Computed values

Formula & Case & Theory & Remark & Result \\
\hline
amorphous In-Zn oxide (In:Zn = 2:1) & In atom (bonded to 5 O at 2.01 to 2.30 Å), defect-free, quenched sample 4 & LAK on r²SCAN geometries & such values missed their lab check, which had only other elements; a learned potential made the glass & ¹¹⁵In nuclear quadrupole coupling constant (C_Q) -304 MHz \\
non-crystalline In-Zn oxide of metal composition In:Zn = 1:1 & In atom (bonded to 6 O; 3.93 Å from the defect) at an O vacancy (charge +2; the missing O was bonded to 1 In and 2 Zn; nearest metals Zn at 2.0 Å, In at 2.1 Å, Zn at 2.4 Å, Zn at 3.4 Å and Zn at 3.4 Å) & r2SCAN & such values missed their lab check, which had only other elements; a learned potential made the glass; includes a lasting rearrangement of the glass; the sign means little, as η is near 1 & ¹¹⁵In nuclear quadrupole coupling constant (C_Q) 114 MHz; EFG tensor asymmetry 0.99 \\
non-crystalline In-Ga oxide of metal composition In:Ga = 1:2 & In atom (with a share of the trapped electrons; neighbours O at 2.16, 2.20, 2.22 and 2.22 Å; nearest metal In at 2.87 Å; 2.96 Å from the defect) at an O vacancy holding one H (charge -1; as H on metal; the missing O was bonded to 1 In and 2 Ga; nearest metals Ga at 1.8 Å, In at 2.1 Å, Ga at 2.4 Å, In at 3.0 Å and Ga at 3.6 Å) & r2SCAN & such values missed their lab check, which had only other elements; a learned potential made the glass; it may ionize in a larger cell; metals trap two of the electrons, and in HSE06 such forms are almost never as stable as charge +1 & ¹¹⁵In nuclear quadrupole coupling constant (C_Q) 210 MHz; EFG tensor asymmetry 0.38 \\
non-crystalline In-Zn oxide of metal composition In:Zn = 1:2 & In atom (bonded to 6 O at 2.12 to 2.37 Å), quenched sample no. 3, free of defects & r²SCAN with semicore states & such values missed their lab check, which had only other elements; a learned potential made the glass & ¹¹⁵In nuclear quadrupole coupling constant (C_Q) 200 MHz \\
non-crystalline In-Ga oxide of metal composition In:Ga = 2:1 & In atom (neighbours O at 2.08, 2.10, 2.20 and 2.25 Å; H at 1.79 Å; nearest metal In at 3.17 Å; 1.79 Å from the defect) at interstitial H (charge -1; as H on metal; nearest metals In at 1.8 Å, In at 2.3 Å, Ga at 2.5 Å, In at 3.2 Å and Ga at 3.5 Å) & HSE06 on r²SCAN geometries & such values missed their lab check, which had only other elements; a learned potential made the glass; usually not the lowest form at this charge & ¹¹⁵In nuclear quadrupole coupling constant (C_Q) 236 MHz; EFG tensor asymmetry 0.61 \\
amorphous In-Ga-Zn oxide (In:Ga:Zn = 3:1:1) & In atom (bonded to 5 O at 2.06 to 2.29 Å), defect-free, quenched sample 6 & LAK on r²SCAN geometries & such values missed their lab check, which had only other elements; a learned potential made the glass & ¹¹⁵In nuclear quadrupole coupling constant (C_Q) 160 MHz \\
non-crystalline In-Zn oxide of metal composition In:Zn = 5:1 & In atom (bonded to 6 O; 2.94 Å from the defect) at interstitial H (charge -1; as H on metal; nearest metals In at 1.8 Å, Zn at 1.9 Å, In at 2.8 Å, Zn at 2.9 Å and In at 2.9 Å) & LAK on r²SCAN geometries & such values missed their lab check, which had only other elements; a learned potential made the glass; usually not the lowest form at this charge & ¹¹⁵In nuclear quadrupole coupling constant (C_Q) 200 MHz \\
amorphous In-Ga-Zn oxide (In:Ga:Zn = 5:1:6) & In atom (bonded to 5 O; to 6 O without the defect; 3.14 Å from the defect) at interstitial H (charge -1; as H on metal; nearest metals Zn at 1.7 Å, Zn at 1.9 Å, In at 2.3 Å, Zn at 2.5 Å and Zn at 3.1 Å) & HSE06 on r²SCAN geometries & such values missed their lab check, which had only other elements; a learned potential made the glass; usually not the lowest form at this charge; includes a lasting rearrangement of the glass & ¹¹⁵In nuclear quadrupole coupling constant (C_Q) 205 MHz \\
amorphous In-Ga-Zn oxide (In:Ga:Zn = 4:1:1) & In atom (bonded to 5 O; to 6 O without the defect; 2.71 Å from the defect) at an O vacancy (charge 0; the missing O was bonded to 4 In; nearest metals In at 1.9 Å, In at 2.2 Å, In at 2.3 Å, In at 2.7 Å and In at 3.9 Å) & r2SCAN & such values missed their lab check, which had only other elements; a learned potential made the glass & ¹¹⁵In nuclear quadrupole coupling constant (C_Q) -180 MHz; EFG tensor asymmetry 0.47 \\
a-InGaZnO (In:Ga:Zn = 2:3:1) & In atom (bonded to 4 O; to 5 O without the defect; 2.75 Å from the defect) at an O vacancy holding one H (charge +1; as H on metal; the missing O was bonded to 2 In and 2 Ga; nearest metals Ga at 1.9 Å, In at 2.3 Å, Ga at 2.5 Å, In at 2.8 Å and Ga at 3.6 Å) & HSE06 on r²SCAN geometries & such values missed their lab check, which had only other elements; a learned potential made the glass & ¹¹⁵In nuclear quadrupole coupling constant (C_Q) 217 MHz \\
a-InGaZnO4 model prepared by cooling at 270 K/ps & In atom (bonded to 5 O; 3.32 Å from the defect) at an O vacancy with one H 4.0 Å away (charge -1; as H on metal; the missing O was bonded to 2 In and 1 Ga; the metals nearest to the vacant site are Zn at 1.7 Å, In at 2.0 Å, In at 2.5 Å, Zn at 3.0 Å and Ga at 3.5 Å) & HSE06 on r²SCAN geometries & such values missed their lab check, which had only other elements; a learned potential made the glass; it may ionize in a larger cell; metals trap two of the electrons, and in HSE06 such forms are almost never as stable as charge +1 & ¹¹⁵In nuclear quadrupole coupling constant (C_Q) 234 MHz \\
amorphous In-Ga-Zn oxide (In:Ga:Zn = 2:1:1) & In atom (with a share of the trapped electrons; neighbours O at 2.12, 2.12, 2.22 and 2.51 Å; nearest metal In at 2.89 Å; 4.39 Å from the defect) at interstitial H (charge -1; as a hydroxyl; nearest metals Zn at 2.6 Å, In at 2.7 Å, In at 3.0 Å, In at 3.1 Å and In at 3.1 Å) & r2SCAN & such values missed their lab check, which had only other elements; a learned potential made the glass; metals trap two of the electrons, and in HSE06 such forms are almost never as stable as charge +1; includes a lasting rearrangement of the glass & ¹¹⁵In nuclear quadrupole coupling constant (C_Q) -246 MHz; EFG tensor asymmetry 0.83 \\
amorphous In-Ga-Zn oxide (In:Ga:Zn = 3:2:1) & In atom (bonded to 6 O; 3.59 Å from the defect) at an O vacancy holding one H (charge +1; as H on metal; the missing O was bonded to 2 In and 1 Ga; nearest metals Ga at 1.8 Å, In at 2.2 Å, In at 2.3 Å, In at 3.6 Å and Ga at 3.7 Å) & LAK on r²SCAN geometries & such values missed their lab check, which had only other elements; a learned potential made the glass & ¹¹⁵In nuclear quadrupole coupling constant (C_Q) -206 MHz \\
non-crystalline In-Ga oxide of metal composition In:Ga = 3:1 & In atom (bonded to 6 O; 3.52 Å from the defect) at interstitial H (charge -1; as H on metal; nearest metals In at 1.8 Å, In at 1.9 Å, In at 3.0 Å, In at 3.1 Å and In at 3.1 Å) & HSE06 on r²SCAN geometries & such values missed their lab check, which had only other elements; a learned potential made the glass; usually not the lowest form at this charge; the sign means little, as η is near 1 & ¹¹⁵In nuclear quadrupole coupling constant (C_Q) -162 MHz \\
non-crystalline In-Ga oxide of metal composition In:Ga = 1:1 & In atom (bonded to 5 O at 2.08 to 2.17 Å), quenched sample no. 8, free of defects & r²SCAN with semicore states & such values missed their lab check, which had only other elements; a learned potential made the glass & ¹¹⁵In nuclear quadrupole coupling constant (C_Q) 205 MHz \\
a-InGaZnO (In:Ga:Zn = 4:2:3) & In atom (with a share of the trapped electrons; neighbours O at 2.21, 2.25, 2.25 and 2.35 Å; nearest metal In at 2.86 Å; 1.75 Å from the defect) at an O vacancy (charge 0; the missing O was bonded to 2 In and 1 Zn; nearest metals In at 1.8 Å, Zn at 2.0 Å, In at 2.1 Å, In at 3.5 Å and Ga at 3.5 Å) & LAK on r²SCAN geometries & such values missed their lab check, which had only other elements; a learned potential made the glass; the sign means little, as η is near 1 & ¹¹⁵In nuclear quadrupole coupling constant (C_Q) -205 MHz; EFG tensor asymmetry 0.93 \\
a-InGaZnO (In:Ga:Zn = 1:3:6) & In atom (bonded to 4 O at 2.02 to 2.09 Å), quenched sample no. 7, free of defects & LAK on r²SCAN geometries & such values missed their lab check, which had only other elements; a learned potential made the glass & ¹¹⁵In nuclear quadrupole coupling constant (C_Q) -130 MHz \\
amorphous In2O3 (a-In2O3) & In atom (bonded to 6 O; 2.93 Å from the defect) at interstitial H (charge +1; as a hydroxyl; nearest metals In at 2.6 Å, In at 2.7 Å, In at 2.7 Å, In at 2.9 Å and In at 2.9 Å) & HSE06 on r²SCAN geometries & such values missed their lab check, which had only other elements; a learned potential made the glass & ¹¹⁵In nuclear quadrupole coupling constant (C_Q) -97 MHz \\
a-InGaZnO (In:Ga:Zn = 1:1:2) & In atom (bonded to 5 O; 3.10 Å from the defect) at interstitial H (charge -1; as H on metal; nearest metals Ga at 1.7 Å, Zn at 2.2 Å, In at 2.2 Å, Zn at 2.8 Å and In at 3.1 Å) & r2SCAN & such values missed their lab check, which had only other elements; a learned potential made the glass; usually not the lowest form at this charge; the sign means little, as η is near 1 & ¹¹⁵In nuclear quadrupole coupling constant (C_Q) -196 MHz; EFG tensor asymmetry 0.95 \\
a-InGaZnO (In:Ga:Zn = 2:1:3) & In atom (with a share of the trapped electrons; neighbours O at 2.10, 2.17 and 2.28 Å; nearest metal Ga at 2.66 Å; 1.72 Å from the defect) at an O vacancy with one H 3.6 Å away (charge -1; as H on metal; the missing O was bonded to 1 In, 2 Ga and 1 Zn; the metals nearest to the vacant site are Ga at 1.3 Å, In at 1.7 Å, Zn at 2.7 Å, Ga at 3.1 Å and Zn at 3.3 Å) & HSE06 on r²SCAN geometries & such values missed their lab check, which had only other elements; a learned potential made the glass; metals trap two of the electrons, and in HSE06 such forms are almost never as stable as charge +1; the sign means little, as η is near 1 & ¹¹⁵In nuclear quadrupole coupling constant (C_Q) -331 MHz; EFG tensor asymmetry 0.93 \\
a-InGaZnO (In:Ga:Zn = 10:1:1) & In atom (with a share of the trapped electrons; neighbours O at 2.05, 2.21, 2.36 and 2.43 Å; nearest metal Ga at 2.70 Å; 1.79 Å from the defect) at an O vacancy holding one H (charge -1; as H on metal; the missing O was bonded to 3 In and 1 Ga; nearest metals In at 1.8 Å, Ga at 1.9 Å, In at 2.4 Å, In at 2.8 Å and In at 3.4 Å) & LAK on r²SCAN geometries & such values missed their lab check, which had only other elements; a learned potential made the glass; it may ionize in a larger cell; metals trap two of the electrons, and in HSE06 such forms are almost never as stable as charge +1; the sign means little, as η is near 1 & ¹¹⁵In nuclear quadrupole coupling constant (C_Q) -332 MHz; EFG tensor asymmetry 0.90 \\
non-crystalline In-Ga oxide of metal composition In:Ga = 1:5 & In atom (with a share of the trapped electrons; neighbours O at 2.10, 2.14 and 2.34 Å; H at 2.43 Å; nearest metal Ga at 2.48 Å; 1.84 Å from the defect) at an O vacancy holding one H (charge -1; as H on metal; the missing O was bonded to 1 In and 2 Ga; nearest metals In at 1.8 Å, Ga at 2.0 Å, Ga at 2.2 Å, Ga at 3.3 Å and Ga at 3.5 Å) & LAK on r²SCAN geometries & such values missed their lab check, which had only other elements; a learned potential made the glass; metals trap two of the electrons, and in HSE06 such forms are almost never as stable as charge +1 & ¹¹⁵In nuclear quadrupole coupling constant (C_Q) -469 MHz; EFG tensor asymmetry 0.58 \\
amorphous In-Ga-Zn oxide (In:Ga:Zn = 1:4:1) & In atom (bonded to 5 O; 3.77 Å from the defect) at interstitial H (charge -1; as H on metal; nearest metals Ga at 1.6 Å, Ga at 1.6 Å, Ga at 2.5 Å, Ga at 3.1 Å and Ga at 3.3 Å) & HSE06 on r²SCAN geometries & such values missed their lab check, which had only other elements; a learned potential made the glass; usually not the lowest form at this charge; includes a lasting rearrangement of the glass & ¹¹⁵In nuclear quadrupole coupling constant (C_Q) -140 MHz \\